Calculated properties

Crystal  Space group  System  Theory  Remark  Result
Eu2Pt6Si  C2/m  -  r²SCAN  -  average DOS within approximately ±0.2 eV of the Fermi level 1.437 states/eV per atom; degree of spin polarisation around EF 78.03 %; maximum atom-resolved spin moment 6.624 Bohr magnetons
Ti2ZrSe5Te  P3m1  +3% biaxial strain in the (0001) plane, other dimensions held  HSE  doubtful: the average over energy may be far from the value at the Fermi level itself, and can even change the other way  average DOS within approximately ±0.2 eV of the Fermi level 0.143 states/eV per atom
FeMnSe3  Cmc21  -  GGA-PBEsol  -  average DOS within approximately ±0.2 eV of the Fermi level 0.627 states/eV per atom; degree of spin polarisation around EF -24.72 %; maximum atom-resolved spin moment 2.128 Bohr magnetons
Ga2Pu  P6/mmm  -  WC  -  average DOS within approximately ±0.2 eV of the Fermi level 1.884 states/eV per atom; Fermi velocity averaged over the Fermi surface 1.505 10⁵ m/s; degree of spin polarisation around EF 67.90 %; maximum atom-resolved spin moment 4.922 Bohr magnetons
Cu5Sn  R32  -  LDA (VWN)  -  average DOS within approximately ±0.2 eV of the Fermi level 0.283 states/eV per atom
fluorite-type AuIn2  -  +1.8% shear deformation between [001] and [110]  rev-vdW-DF2  doubtful: the k-mesh, or the interpolation on it, may be too coarse  average DOS within approximately ±0.2 eV of the Fermi level 0.346 states/eV per atom; Fermi velocity averaged over the Fermi surface 11.39 10⁵ m/s
Ca3Mg  Cmcm  uniaxial strain ε = -0.75% along [001]  r²SCAN  -  average DOS within approximately ±0.2 eV of the Fermi level 1.065 states/eV per atom; uniaxial stress (tension positive) -0.144 GPa
Ni6SiTi  P4/mmm  -  vdW-DF-cx  -  average DOS within approximately ±0.2 eV of the Fermi level 0.385 states/eV per atom